At the PBEsol level, Co at the Σ3 (112)[1-10] symmetric tilt grain boundary in fcc Rh (substituting for Rh, 5.65 solute atoms per nm²) shows a local magnetic moment on the Co solute of 1.55 μB.